First-principles data

- amorphous In-Ga-Zn oxide (In:Ga:Zn = 2:3:1), H atom (neighbours Ga at 1.65 Å (which has 4 O), Zn at 1.72 Å (3 O); nearest O at 2.53 and 2.58 Å) at an O vacancy with one H 2.0 Å away (charge -1; as H on metal; the missing O was bonded to 1 In and 2 Ga; the metals nearest to the vacant site are In at 1.5 Å, Ga at 2.0 Å, Ga at 2.6 Å, Zn at 3.3 Å and Ga at 3.4 Å): LAK on r2SCAN geometries (remark: such values missed their lab check, which had only other elements; a learned potential made the glass; it may ionize in a larger cell; metals trap two of the electrons, and in HSE06 such forms are almost never as stable as charge +1) ²H quadrupole coupling constant C_Q 0.086 MHz, η (EFG) 0.15
- amorphous In-Ga-Zn-O (In:Ga:Zn = 5:1:3), H atom (neighbours In at 1.83 Å (which has 4 O); nearest O at 2.63 and 2.74 Å) at an O vacancy with one H 2.5 Å away (charge -1; as H on metal; the missing O was bonded to 3 In and 1 Zn; the metals nearest to the vacant site are In at 1.6 Å, In at 1.8 Å, Zn at 2.7 Å, In at 2.7 Å and In at 3.3 Å): LAK on r2SCAN geometries (remark: such values missed their lab check, which had only other elements; a learned potential made the glass; metals trap two of the electrons, and in HSE06 such forms are almost never as stable as charge +1) ²H quadrupole coupling constant C_Q 0.042 MHz, η (EFG) 0.21
- low-density non-crystalline InGaZnO4 (mass density 5.53 g/cm³), H atom (neighbours Ga at 1.54 Å (which has 3 O); nearest O at 2.62 and 2.73 Å) at interstitial H (charge -1; as H on metal; nearest metals Ga at 1.5 Å, Ga at 2.7 Å, Ga at 2.8 Å, Ga at 3.2 Å and Zn at 3.3 Å): HSE06 on r2SCAN geometries (remark: such values missed their lab check, which had only other elements; a learned potential made the glass; usually not the lowest form at this charge; includes a lasting rearrangement of the glass) ²H quadrupole coupling constant C_Q 0.083 MHz, η (EFG) 0.06
- amorphous In-Ga-Zn-O (In:Ga:Zn = 1:2:1), H atom (neighbours Ga at 1.57 Å (which has 3 O); nearest O at 2.72 and 2.76 Å) at an O vacancy holding one H (charge +1; as H on metal; the missing O was bonded to 2 Ga and 1 Zn; nearest metals Ga at 1.6 Å, Zn at 2.6 Å, Ga at 2.7 Å, Ga at 2.9 Å and Ga at 3.1 Å): r2SCAN (remark: such values missed their lab check, which had only other elements; a learned potential made the glass) ²H quadrupole coupling constant C_Q 0.069 MHz, η (EFG) 0.07
- In-Ga-O in the amorphous phase (In:Ga at. ratio 1:2), H atom (of a hydroxyl; nearest O at 0.976 and 2.57 Å; its O has Ga at 2.10 Å (which has 5 O), In at 2.18 Å (5 O), In at 2.32 Å (6 O)) at interstitial H (charge -1; as a hydroxyl; nearest metals Ga at 2.5 Å, Ga at 2.6 Å, In at 2.6 Å, Ga at 2.8 Å and In at 2.8 Å): LAK on r2SCAN geometries (remark: such values missed their lab check, which had only other elements; a learned potential made the glass; metals trap two of the electrons, and in HSE06 such forms are almost never as stable as charge +1; includes a lasting rearrangement of the glass) ²H quadrupole coupling constant C_Q 0.269 MHz, η (EFG) 0.05
- amorphous In-Ga-Zn-O (In:Ga:Zn = 10:1:1), H atom (neighbours In at 1.73 Å (which has 3 O); nearest O at 2.56 and 3.03 Å) at an O vacancy holding one H (charge +1; as H on metal; the missing O was bonded to 4 In; nearest metals In at 2.0 Å, In at 2.5 Å, In at 2.6 Å, In at 3.4 Å and In at 4.2 Å): HSE06 on r2SCAN geometries (remark: such values missed their lab check, which had only other elements; a learned potential made the glass) ²H quadrupole coupling constant C_Q 0.061 MHz, η (EFG) 0.03
- Ga-Zn-O in the amorphous phase (Ga:Zn at. ratio 2:1), H atom (neighbours Zn at 1.63 Å (which has 3 O), Zn at 1.67 Å (3 O); nearest O at 2.41 and 2.61 Å) at interstitial H (charge -1; as H on metal; nearest metals Zn at 1.6 Å, Zn at 1.7 Å, Zn at 2.8 Å, Ga at 3.0 Å and Zn at 3.1 Å): r2SCAN (remark: such values missed their lab check, which had only other elements; a learned potential made the glass; usually not the lowest form at this charge) ²H quadrupole coupling constant C_Q 0.077 MHz, η (EFG) 0.28
- amorphous In-Ga-Zn oxide (In:Ga:Zn = 3:1:1), H atom (of a hydroxyl; nearest O at 0.986 and 1.82 Å; its O has In at 2.17 Å (which has 6 O), In at 2.23 Å (5 O)) at interstitial H (charge -1; as a hydroxyl; nearest metals In at 2.7 Å, In at 2.7 Å, In at 2.7 Å, In at 2.8 Å and Ga at 3.1 Å): r2SCAN (remark: such values missed their lab check, which had only other elements; a learned potential made the glass; metals trap two of the electrons, and in HSE06 such forms are almost never as stable as charge +1; includes a lasting rearrangement of the glass) ²H quadrupole coupling constant C_Q 0.229 MHz, η (EFG) 0.09
- amorphous In-Ga-Zn-O (In:Ga:Zn = 3:2:1), H atom (of a hydroxyl; nearest O at 0.973 and 2.31 Å; its O has Ga at 2.10 Å (which has 5 O), In at 2.14 Å (5 O), In at 2.33 Å (6 O)) at interstitial H (charge -1; as a hydroxyl; nearest metals Ga at 2.6 Å, In at 2.7 Å, In at 2.8 Å, In at 3.0 Å and In at 3.4 Å): HSE06 on r2SCAN geometries (remark: such values missed their lab check, which had only other elements; a learned potential made the glass; it may ionize in a larger cell; metals trap two of the electrons, and in HSE06 such forms are almost never as stable as charge +1) ²H quadrupole coupling constant C_Q 0.275 MHz, η (EFG) 0.03
- Ga-Zn-O in the amorphous phase (Ga:Zn at. ratio 1:1), H atom (neighbours Ga at 1.55 Å (which has 3 O); nearest O at 2.68 and 2.71 Å) at interstitial H (charge -1; as H on metal; nearest metals Ga at 1.6 Å, Ga at 2.5 Å, Zn at 2.7 Å, Ga at 2.8 Å and Zn at 3.0 Å): HSE06 on r2SCAN geometries (remark: such values missed their lab check, which had only other elements; a learned potential made the glass; usually not the lowest form at this charge; includes a lasting rearrangement of the glass) ²H quadrupole coupling constant C_Q 0.079 MHz, η (EFG) 0.04
- amorphous In-Zn oxide (In:Zn = 2:1), H atom (neighbours In at 1.87 Å (which has 5 O), In at 2.31 Å (4 O); nearest O at 2.59 and 2.67 Å) at an O vacancy holding two H (charge 0; as two H on metals; the missing O was bonded to 3 In and 1 Zn; nearest metals In at 2.0 Å, In at 2.1 Å, In at 2.4 Å, Zn at 2.7 Å and In at 3.3 Å): r2SCAN (remark: such values missed their lab check, which had only other elements; a learned potential made the glass) ²H quadrupole coupling constant C_Q 0.034 MHz, η (EFG) 0.24
- In-Ga-O in the amorphous phase (In:Ga at. ratio 2:1), H atom (neighbours Ga at 1.66 Å (which has 3 O), In at 2.03 Å (5 O); nearest O at 2.50 and 2.59 Å) at an O vacancy holding one H (charge +1; as H on metal; the missing O was bonded to 2 In and 1 Ga; nearest metals Ga at 1.9 Å, In at 2.1 Å, In at 2.4 Å, Ga at 3.0 Å and In at 3.1 Å): r2SCAN (remark: such values missed their lab check, which had only other elements; a learned potential made the glass) ²H quadrupole coupling constant C_Q 0.055 MHz, η (EFG) 0.46
- In-Ga-O in the amorphous phase (In:Ga at. ratio 1:5), H atom (neighbours Ga at 1.52 Å (which has 3 O); nearest O at 2.63 and 2.72 Å) at an O vacancy holding one H (charge -1; as H on metal; the missing O was bonded to 1 In and 2 Ga; nearest metals Ga at 1.8 Å, In at 2.1 Å, Ga at 2.1 Å, Ga at 3.4 Å and Ga at 3.6 Å): LAK on r2SCAN geometries (remark: such values missed their lab check, which had only other elements; a learned potential made the glass; metals trap two of the electrons, and in HSE06 such forms are almost never as stable as charge +1) ²H quadrupole coupling constant C_Q 0.092 MHz, η (EFG) 0.05
- In-Ga-O in the amorphous phase (In:Ga at. ratio 1:1), H atom (of a hydroxyl; nearest O at 0.975 and 1.79 Å; its O has Ga at 1.95 Å (which has 5 O), In at 2.16 Å (5 O)) at interstitial H (charge +1; as a hydroxyl; nearest metals Ga at 2.4 Å, Ga at 2.4 Å, In at 2.8 Å, In at 2.9 Å and Ga at 3.0 Å): LAK on r2SCAN geometries (remark: such values missed their lab check, which had only other elements; a learned potential made the glass; includes a lasting rearrangement of the glass) ²H quadrupole coupling constant C_Q 0.262 MHz, η (EFG) 0.03
- amorphous In-Ga-Zn-O (In:Ga:Zn = 1:3:6), H atom (neighbours Ga at 1.61 Å (which has 3 O), Zn at 1.76 Å (3 O); nearest O at 2.76 and 2.80 Å) at an O vacancy holding two H (charge 0; as two H on metals; the missing O was bonded to 1 Ga and 3 Zn; nearest metals Ga at 1.6 Å, Zn at 2.1 Å, Zn at 2.2 Å, Zn at 2.7 Å and Zn at 3.4 Å): LAK on r2SCAN geometries (remark: such values missed their lab check, which had only other elements; a learned potential made the glass) ²H quadrupole coupling constant C_Q 0.078 MHz, η (EFG) 0.30
- amorphous In2O3, H atom (neighbours In at 1.88 Å (which has 4 O), In at 1.95 Å (5 O); nearest O at 2.48 and 2.62 Å) at an O vacancy holding one H (charge +1; as H on metal; the missing O was bonded to 3 In; nearest metals In at 2.1 Å, In at 2.2 Å, In at 2.3 Å, In at 3.1 Å and In at 3.2 Å): LAK on r2SCAN geometries (remark: such values missed their lab check, which had only other elements; a learned potential made the glass) ²H quadrupole coupling constant C_Q 0.055 MHz, η (EFG) 0.19
- Ga-Zn-O in the amorphous phase (Ga:Zn at. ratio 1:5), H atom (neighbours Zn at 1.64 Å (which has 2 O), Ga at 1.83 Å (4 O), Zn at 2.20 Å (3 O); nearest O at 2.35 and 2.61 Å) at an O vacancy holding one H (charge -1; as H on metal; the missing O was bonded to 1 Ga and 3 Zn; nearest metals Zn at 1.6 Å, Zn at 2.2 Å, Zn at 2.2 Å, Ga at 2.3 Å and Zn at 3.3 Å): r2SCAN (remark: such values missed their lab check, which had only other elements; a learned potential made the glass; it may ionize in a larger cell; metals trap two of the electrons, and in HSE06 such forms are almost never as stable as charge +1) ²H quadrupole coupling constant C_Q 0.062 MHz, η (EFG) 0.50
- amorphous Ga-Zn oxide (Ga:Zn = 1:2), H atom (neighbours Zn at 1.53 Å (which has 3 O); nearest O at 2.81 and 2.86 Å) at an O vacancy holding two H (charge 0; as two H on metals; the missing O was bonded to 1 Ga and 3 Zn; nearest metals Ga at 1.8 Å, Zn at 2.1 Å, Zn at 2.2 Å, Zn at 3.1 Å and Zn at 3.2 Å): r2SCAN (remark: such values missed their lab check, which had only other elements; a learned potential made the glass; includes a lasting rearrangement of the glass) ²H quadrupole coupling constant C_Q 0.071 MHz, η (EFG) 0.04